## near-interface oxygen vacancy in the a-HfO$_{2}$/a-In$_{2}$O$_{3}$ stack with 2 La substituted for 2 Hf next to the vacancy, in the amorphous HfO$_{2}$, 5.4 Å away from interface 1
r²SCAN results
remark: one site in one model; a metastable level in HSE06; involves a charge at which the stack's own anions bond to each other; the same calculation in HSE06 missed its lab check
(+2/+1) charge transition level above the VBM of amorphous In$_{2}$O$_{3}$: 0.80 eV